{"compound": "BaCdFP", "space_group": "P4/nmm", "method": "r²SCAN", "mean Bader atomic volume of barium [Å^3]": 25.2, "mean Bader atomic volume of cadmium [Å^3]": 19.5, "mean Bader atomic volume of phosphorus [Å^3]": 30.2, "mean Bader atomic volume of fluorine [Å^3]": 15.1}
{"compound": "Cl4CuLa", "space_group": "I4_1/amd", "method": "r2SCAN+rVV10", "La 5d orbital occupancy per atom": 1.5, "La 4f orbital occupancy per atom": 0.2, "band center ε_4f − E_VBM of occupied La states [eV]": -3.02, "Cu 3d orbital occupancy per atom": 9.8, "band center ε_3d − E_VBM of occupied Cu states [eV]": -0.56, "Cl 3p orbital occupancy per atom": 5.5}
{"compound": "MgPd5Sc4", "space_group": "P4/mmm", "method": "r²SCAN", "Fermi-level DOS projected onto Sc 3d orbitals (per eV per Sc atom)": 0.63, "Fermi-level DOS projected onto Pd 4d orbitals (per eV per Pd atom)": 0.16}
{"compound": "Br5Hg2I4Tl5", "space_group": "I4/mcm", "method": "r2SCAN+rVV10", "Pugh's ductility index (B/G)": 2.64, "longitudinal speed of sound [km s⁻¹]": 2.11, "transverse speed of sound [km s⁻¹]": 1.06, "average speed of sound [km s⁻¹]": 1.19, "Debye temperature θ_D [K]": 108, "minimum lattice thermal conductivity κ_min [W/(m K)]": 0.22}